RPBE ΔSCF on r2SCAN+rVV10 geometries run on bare cubic TaN(100), distorted, C atom (bonded to 3 C) of intact adsorbed Ru(EtCp)2, coverage 0.65 per nm² (remark: its lab check passed, but had no case like this; the thin slab distorts; the surface is metastable, as it has a lower form; a lower magnetic state wasn't used; partly dissociated, with a bond stretched by over 18%; the slab is probably too thin, so it may be 0.4 eV off; a bond of the surface opens) finished: C 1s binding energy (referenced to the Fermi level, calibrated to one measured line) = 284.13 eV
r2SCAN ΔSCF on r2SCAN+rVV10 geometries run on a-Ta2O5 functionalized with OH at 4.7 groups/nm², C atom (in C9H24N3Zr; bonded to 3 H and N; one of 3 alike) of the adsorbed product of the step O-H* + Zr(NEtMe)4 → O-Zr(NEtMe)3* + HNEtMe, adsorbed at a surface density of 0.79 × 10¹⁴ per cm² (remark: its lab check passed, but had no case like this; one small patch, and a learned potential made the glass; the surface is metastable, as it has a lower form; the product may have lower forms) finished: EB(C 1s) (adsorbate-free surface E_vac = 0, calibrated to one experimental line) = 290.21 eV
HSE06 ΔSCF on r2SCAN+rVV10 geometries run on aminated monoclinic HfO2(001) with 3.8 × 10¹⁴ cm⁻² bridging NH2 and 3.8 × 10¹⁴ cm⁻² bridging OH, C atom (bonded to H, O and 2 C) of intact adsorbed iPrOH, adsorbed at a surface density of 0.95 × 10¹⁴ per cm² (remark: its lab check passed, but had no case like this; the surface is metastable, as it has a lower form) finished: EB(C 1s) (adsorbate-free surface E_vac = 0, calibrated to one experimental line) = 291.84 eV
HSE06 ΔSCF on r2SCAN+rVV10 geometries run on hydroxyl-covered monoclinic ZrO2(-111) with a bridging OH density of 4.5 × 10¹⁴ cm⁻², C atom (bonded to 3 H and S) of intact adsorbed MeSH, adsorbed at a surface density of 0.75 × 10¹⁴ per cm² (remark: its lab check passed, but had no case like this; at best metastable, as a reacted form is lower) finished: EB(C 1s) (adsorbate-free surface E_vac = 0, calibrated to one experimental line) = 290.59 eV